crystal & symmetry & system & theory & distance between K and its nearest neighbor As in the -2 charge state [angstrom] & K off-site displacement, q = -2 [angstrom] \\
\hline
InAl$_3$As$_4$ & P-43m & K atom occupying an In lattice site, alloy with ordered site occupancies & HSE06 & 2.89 & 0.59 \\